{"formula": "K₂CaSn₂S₄", "sg": "C2/m, #12", "case": "+2.4% biaxial strain in the (100) plane", "xc": "r2SCAN0+SOC", "theoretical lowest direct band-gap energy E_dir [eV]": 2.387}
{"formula": "Ga₄NAs₃", "sg": "Pmm2, #25", "xc": "DFT (LDA)", "V/N [Å3/atom]": 19.1}